Computed values

According to PET-OMat-S (machine-learned potential), ZnAl4As4Se in R3m, rhombohedral has a lowest optical phonon frequency at Γ (imaginary shown as negative) of 46.46 cm^-1.

At the HSE06 level, MgCrO2 in P4/mmm, tetragonal (remark: not the ground state; doubtful: it relaxed to a cell whose proportions differ from the given one's by over 8%) shows a lowest optical phonon frequency at Γ (imaginary shown as negative) of 216.8 cm^-1.